DFT results

Formula, Symmetry, System, Functional, Remark, Result
B₇ClFe₃O₁₃, R3c, -, r2SCAN-L, -, calculated widest gap near the Fermi level 0.931 eV; calculated gap between filled and empty levels 0.849 eV
Y₂Ir₄CoSi₃ (yttrium iridium cobalt silicide), P4̄m2, "silver substitutional on iridium (Ag_Ir) (site 1 of 3), 1 out of 16", PBEsol, -, density of states within about 0.4 eV of the Fermi level 0.620 states/eV per atom; spin polarisation near the Fermi level -5.87 %; net spin moment of the cell 4.245 μB; largest spin moment on one atom 1.130 μB
LaMnO₆Sb, P312, -, PBEsol+DMFT, -, largest lasting moment of a d shell in the paramagnet 2.970 μB; largest instantaneous moment of a d shell 3.168 μB
Ge₉Si₂Sn₃, P1, "neutral silicon monovacancy (V_Si) (site 2 of 2), 28-atom simulation cell, with respect to the elemental phases", r2SCAN, -, defect formation energy 1.86 eV
Cu8P, I4/mmm, -, PBEsol, -, elastic constant C33 205.2 GPa; elastic constant C44 75.28 GPa; Poisson's ratio (Hill average) 0.366; longitudinal speed of sound in a polycrystal 5.142 km/s; transverse speed of sound in a polycrystal 2.364 km/s; elastic Debye temperature 352.3 K
Pd6CuGa, P4/mmm, -, WC, -, density of states within about 0.4 eV of the Fermi level 0.895 states/eV per atom
U-Au-Sn compound U₃Au₃Sn₄, I4̄3d, -, BEEF-vdW, not the ground state, largest spin moment on one atom 2.098 μB
Ta-Ir-Co compound TaIrCo, P6₃/mmc, "niobium substitutional on tantalum (Nb_Ta), dopant: Nb, 16.7%", HSE06, -, density of states within about 0.4 eV of the Fermi level 0.498 states/eV per atom
CdCl₂SSn, Cmcm, "two-dimensional structure, 2L", HSE06, -, calculated smallest direct gap 3.525 eV; hole mass (harmonic mean over directions) 2.820 m_e
TiZn, P4/mmm, "Hf substituting for Ti, 1 in 16", PBEsol, -, substitution energy 0.16 eV
ReSSe₃W, -, two-dimensional structure, SCAN, -, density of states within about 0.4 eV of the Fermi level 0.388 states/eV per atom
WAs₂ (tungsten arsenide), C2/m, "platinum substitutional on tungsten (Pt_W), dopant: Pt, 5%", r2SCAN, -, density of states within about 0.4 eV of the Fermi level 0.375 states/eV per atom
Co-Au-Cu-Sn compound CoAuCu₄Sn₆, P3̄m1, -, r2SCAN, -, elastic constant C33 153.2 GPa; elastic constant C44 60.18 GPa; Poisson's ratio (Hill average) 0.311; longitudinal speed of sound in a polycrystal 4.130 km/s; transverse speed of sound in a polycrystal 2.164 km/s; elastic Debye temperature 270.8 K
BaAg₂CuF₈ (barium silver copper fluoride), I4̄, -, r2SCAN+rVV10, -, density of states within about 0.4 eV of the Fermi level 0.237 states/eV per atom; spin polarisation near the Fermi level 8.79 %; largest spin moment on one atom 0.737 μB
Al₄As₃Ga₃P₄, R3m, "tellurium substitutional on phosphorus (Te_P) (site 2 of 4), 1 out of 12", LDA, doubtful: it includes the strain energy of another functional's geometry, substitution energy 1.27 eV
Al₂In₃NP₄(010) surface, Cm, film 5.9 angstroms in thickness, HSE12+SOC, -, electron affinity 4.21 eV
D019 Ir₃W, -, "tin substitutional on tungsten (Sn_W), 1 out of 6", TASK, -, density of states within about 0.4 eV of the Fermi level 0.449 states/eV per atom
Ag₂As₅BiSi₄, P1, -, PET-OMAD-S (machine-learned potential), -, transverse speed of sound in a polycrystal 2.133 km/s; elastic Debye temperature 249.1 K
GaTaO4, Pna21, "(010) surface, 9.3 Å film", HSE06, -, ionization energy 9.13 eV
Ti2MnPt2PdAl2, P-4m2, "neutral Pt-on-Pd antisite, 32-atom cell", GAM, -, density of states within about 0.4 eV of the Fermi level 0.581 states/eV per atom
Sr3CoPtO6, R-3c, "Fe substituting for Co, 1 in 4", PBEsol, -, net spin moment of the cell 13 μB
Sc₂Te₃ (scandium telluride), R3̄, -, HSE06, -, calculated band gap 0.98 eV
Ba₄ZnO (barium zinc oxide), Cmcm, "(100)-oriented surface, film 10.2 angstroms in thickness", r2SCAN, -, surface energy 0.29 J/m2
Au₂SnSb₂ (gold tin antimonide), R3̄m, "(0001)-oriented surface, film 8.0 angstroms in thickness", HSE06, -, calculated band gap 0.00 eV
Ru-Ir-Co compound Ru₂IrCo₄, R3m, "(112̄0)-oriented surface, film 6.5 angstroms in thickness", vdW-DF-C09, -, density of states within about 0.2 eV of the Fermi level 1.379 states/eV per atom; spin polarisation near the Fermi level -19.35 %; largest spin moment on one atom 1.726 μB
In₃Ga₂Te₅ (indium gallium telluride), C2/m, "(100)-oriented surface, film 10.9 angstroms in thickness", LDA, doubtful, density of states within about 0.2 eV of the Fermi level 0.244 states/eV per atom
RbTe (rubidium telluride), P6̄2m, "bismuth substitutional on tellurium (Bi_Te) (site 2 of 2), 1 out of 18", HSE06, -, calculated widest gap near the Fermi level 0.891 eV; calculated gap between filled and empty levels 0.891 eV; net spin moment of the cell 1 μB; largest spin moment on one atom 0.394 μB
Cd₇HgS₄Se₄, P1, -, r2SCAN, -, lattice constant a 4.256 Å; lattice constant b 8.136 Å; lattice constant c 13.21 Å
TaNb₂Si₂ (tantalum niobium silicide), P4/mbm, "(101)-oriented surface, film 12.3 angstroms in thickness", rev-vdW-DF2, -, calculated band gap 0.00 eV
Ni₆TiGe₄ (nickel titanium germanide), P6̄m2, -, r2SCAN, -, lattice constant a 6.755 Å; lattice constant c 3.548 Å; density 8.179 g/cm³; mean distance to the nearest neighbour 2.348 Å; mean distance from Ge to its 6 nearest neighbours 2.364 Å
RbKCa₂Sb₂ (rubidium potassium calcium antimonide), P4mm, -, PBEsol, -, hole mass (harmonic mean over directions) 2.490 m_e
ZrTiVSe₆ (zirconium titanium vanadium selenide), Cm, -, rVV10, -, density of states within about 0.4 eV of the Fermi level 0.492 states/eV per atom; spin polarisation near the Fermi level 54.45 %; shear modulus (Hill average) 11.19 GPa; Young's modulus (Hill average) 30.35 GPa; highest zone-centre vibration of the computed cell 263.4 cm⁻¹; largest spin moment on one atom 1.178 μB